Computed values

At the r2SCAN level, TiNb2MoN4 (P3m1) shows a second-order elastic constant C33 of 769.3 GPa, a second-order elastic constant C44 of 218.1 GPa, an isotropic Poisson ratio (VRH) of 0.232, an isotropic aggregate V_P of 8.821 km/s, a v_t (polycrystal) of 5.208 km/s and a Debye temperature Θ_D from the average sound velocity of 788.2 K.